DFT results

1. CH3OH* → CH3* + OH* on Ir(211) precovered with 12.8 F atoms/nm², supercell area of 1.09 nm²: harmonic transition-state theory on optB88-vdW//rev-vdW-DF2 (remark: the same calculation in rev-vdW-DF2 missed its lab check on clean surfaces' barriers; the barrier may be far too high, as the path may not begin at the reactant's lowest pose) log10 of the forward rate constant in s⁻¹ (200 °C) -6.1, log10 of the forward rate constant in s⁻¹ (300 °C) -2.8, log10 of the forward rate constant in s⁻¹ (400 °C) -0.4
2. CH3CH2I(ads) → C2H5(ads) + I(ads) on acetylacetonate-covered Mo(110) (2.3 ligands/nm²), 1.75 nm² cell, acac: acetylacetonate: harmonic transition-state theory on r2SCAN+rVV10//rev-vdW-DF2 (remark: the same calculation in rev-vdW-DF2 missed its lab check on clean surfaces' barriers; the layer has a lower arrangement that the search missed) log10 of the forward rate constant in s⁻¹ (200 °C) 6.4, log10 of the forward rate constant in s⁻¹ (300 °C) 7.5, log10 of the forward rate constant in s⁻¹ (400 °C) 8.4
3. reaction RuF5* + H* → RuF4* + HF* on Ru(0001) precovered with 11.8 H per nm², supercell area of 1.02 nm²: harmonic transition-state theory on optB88-vdW//rev-vdW-DF2 (remark: the same calculation in rev-vdW-DF2 missed its lab check on clean surfaces' barriers; only an estimate, as no saddle converged; may be too fast, as any rise to the separated fragments isn't counted) log10 of the forward rate constant in s⁻¹ (200 °C, per site at unit coverages) -2.4, log10 of the forward rate constant in s⁻¹ (300 °C, per site at unit coverages) 0.4, log10 of the forward rate constant in s⁻¹ (400 °C, per site at unit coverages) 2.3
4. the reaction C6H6* → CHCHCHCHCHCH* on Rh(100): harmonic transition-state theory on optB88-vdW//rev-vdW-DF2 (remark: the same calculation in rev-vdW-DF2 missed its lab check on barriers) log10 of the forward rate constant in s⁻¹ (200 °C) -4.1, log10 of the forward rate constant in s⁻¹ (300 °C) -1.2, log10 of the forward rate constant in s⁻¹ (400 °C) 0.9, log10 of the backward rate constant in s⁻¹ (300 °C) 5.6, log10 of the reaction probability per collision from the gas (300 °C) 0.0
5. CH3CHCHC(CH3)O* → CH3CCHC(CH3)O* + H* on Al/Ru-terminated RuAl(110): harmonic transition-state theory on RPBE//rev-vdW-DF2 log10 of the forward rate constant in s⁻¹ (200 °C) 7.6, log10 of the forward rate constant in s⁻¹ (300 °C) 8.7, log10 of the forward rate constant in s⁻¹ (400 °C) 9.4, log10 of the backward rate constant in s⁻¹ (300 °C, per site at unit coverages) 8.1, log10 of the reaction probability per collision from the gas (300 °C) -3.5
6. reaction Ni(dmap)2* → Ni(dmap)* + dmap* on Al/Ni-terminated NiAl(110) precovered with 11.0 H per nm², 1.64 nm² cell, dmap: 1-dimethylamino-2-propoxide: harmonic transition-state theory on optB88-vdW//rev-vdW-DF2 (remark: the same calculation in rev-vdW-DF2 missed its lab check on clean surfaces' barriers; the barrier may be far too high, as the path may not begin at the reactant's lowest pose; the saddle has no imaginary mode on a rigid slab; the surface itself rearranges; a lower path may have been missed; DFT didn't follow the whole path; may be too fast, as any rise to the separated fragments isn't counted) log10 of the forward rate constant in s⁻¹ (200 °C) 5.6, log10 of the forward rate constant in s⁻¹ (300 °C) 6.8, log10 of the forward rate constant in s⁻¹ (400 °C) 7.7